{"compound": "Fe5Pt", "space_group": "R-3m", "system": "(11-20) surface, 5.8 Å film", "method": "DFT (PBEsol)", "remark": "not the ground state", "density of states within about 0.2 eV of the Fermi level [states/eV per atom]": 1.111, "spin polarisation near the Fermi level [%]": -34.84, "largest spin moment on one atom [μB]": 3.003}
{"compound": "RuTiSi(010)", "space_group": "No. 62", "system": "3.9 Å thick", "method": "DFT (r2SCAN)", "density of states within about 0.2 eV of the Fermi level [states/eV per atom]": 0.644}
{"compound": "L12 PdCo3", "method": "DFT (PBEsol)", "density of states within about 0.2 eV of the Fermi level [states/eV per atom]": 1.131, "mean Fermi velocity [10⁵ m/s]": 2.953, "spin polarisation near the Fermi level [%]": -75.66, "shear modulus (Hill average) [GPa]": 109.2, "Young's modulus (Hill average) [GPa]": 280.4, "elastic constant C11 [GPa]": 306.9}
{"compound": "MnAuCuAl", "space_group": "F-43m", "system": "(110) surface, 8.6 Å film", "method": "DFT (LDA)", "density of states within about 0.2 eV of the Fermi level [states/eV per atom]": 0.506, "largest spin moment on one atom [μB]": 3.975}